Computed values

Compound & Space group & Case & Theory & Result \\
\hline
ordered Mg$_{0.5}$Zn$_{0.5}$S$_{0.875}$Se$_{0.125}$ & Pm, no. 6 & neutral missing Zn atom ($\mathrm{V_{Zn}}$) (site 3 of 4), 32 atoms per supercell & HSE & average nearest-neighbor outward relaxation at the defect site 0.110 Å; maximum host-atom displacement 0.446 Å \\
Ag2ZnAsS4 & I-4 & neutral Zn vacancy, 32-atom cell & GGA-PBEsol & density of states within about 0.4 eV of the Fermi energy 0.283 states/eV per atom \\
Ba$_8$ZnGa$_2$(010) & C2/m, no. 12 & 8.6-Å-thick slab & PET-OMat-S (machine-learned potential) & specific surface energy 0.25 J/m2 \\
Ag$_4$GaSn & C2/m, no. 12 & - & GGA-PBEsol & density of states within about 0.4 eV of the Fermi energy 0.285 states/eV per atom \\